Task: estimate the r²SCAN+U result for lead nickel tungstate (space group #225).
Answer: theoretical density 9.94 g/cc and decomposition energy ΔE_d (compound minus competing phases) 38 meV per atom

Task: estimate the GGA-PBE result for CsNaCr2S4 (space group Imma).
Answer: enthalpy of formation -0.7 eV per atom

Q: What does r²SCAN+rVV10 give for Ba3P14 (space group #2)?
A: The computed E_gap is 1.5 eV.

Task: estimate the r²SCAN result for BaO8P2Zn2 (space group #150) (non-spin-polarized).
Answer: enthalpy of formation -2.5 eV per atom

Task: estimate the r²SCAN+U result for BeCo2O4 (space group Fd-3m).
Answer: magnetic moment per atom 0.0 Bohr magnetons per atom

Task: estimate the r²SCAN+rVV10 result for AsNV3 (space group #63).
Answer: volume per atom 12 Å³ per atom

Task: estimate the GGA-PBEsol result for Ir2MnZr (space group #225).
Answer: computed E_gap 0.0 eV

Q: What does r²SCAN give for cadmium disulfate (space group #14)?
A: The computed E_gap is 4.9 eV.